{"compound": "Sr4SnS5", "space_group": "R-3m", "method": "DFT-HSE06", "theoretical minimum direct band gap [eV]": 2.500}
{"compound": "SrCaMgPAs", "space_group": "Cmc21, #36", "method": "DD-PBE0", "theoretical minimum direct band gap [eV]": 2.097}
{"compound": "ordered In0.25Al0.75N", "space_group": "Amm2, #38", "system": "(001) biaxial strain, ε∥ = +3%, ε⊥ = 0", "method": "HSE12", "theoretical minimum direct band gap [eV]": 3.283}
{"compound": "ordered In0.2Al0.8Sb", "space_group": "I-4m2, #119", "system": "-2.4% isotropic strain within the (001) plane", "method": "DFT-HSE06", "theoretical minimum direct band gap [eV]": 1.765}
{"compound": "NaTlSeTe", "space_group": "I212121, #24", "method": "DFT (LDA)", "theoretical minimum direct band gap [eV]": 0.579}
{"compound": "Ba2PdH4", "space_group": "I4/mmm, #139", "method": "DFT-HSE06", "theoretical minimum direct band gap [eV]": 2.356}
{"compound": "Sc2InYN4", "space_group": "P2/m", "method": "N12", "theoretical minimum direct band gap [eV]": 0.680}
{"compound": "α-magnesium sulfate", "method": "DFT-PBEsol", "theoretical minimum direct band gap [eV]": 5.688}
{"compound": "NaAgCdS2", "space_group": "P3m1", "method": "PBE0-1/3", "theoretical minimum direct band gap [eV]": 2.216}
{"compound": "NaAlTe2", "space_group": "I-42d, #122", "method": "revM06", "remark": "doubtful: it relaxed to a cell whose proportions differ from the given one's by over 8%", "theoretical minimum direct band gap [eV]": 4.432}
{"compound": "ordered SrS0.5Se0.5", "space_group": "R-3m, #166", "method": "DD-r2SCANH", "theoretical minimum direct band gap [eV]": 4.415}
{"compound": "YCd2PO6", "space_group": "R-3, #148", "method": "r2SCAN+rVV10", "theoretical minimum direct band gap [eV]": 2.601}